Computed values

- PbSe, 2D sheet: PW91 (remark: without LO-TO splitting) highest-frequency Γ mode without LO–TO splitting 169 cm^-1
- Al$_{3}$P$_{2}$As (space group I$\bar{4}$m2): GGA-PBEsol (remark: doubtful) CBM effective mass 0.32 m_0
- CuMnSe$_{2}$O$_{6}$ (space group P2$_{1}$/c): PBE+U net spin moment 0.40 μB per atom
- Sn$_{3}$STe$_{2}$ (space group P3m1), ordered P3m1 structure with 33% unlike-atom pairs: PET-OMAD-S (machine-learned potential) total energy with respect to the P$\bar{3}$m1 configuration with 33% unlike-atom pairs -0.001 meV atom⁻¹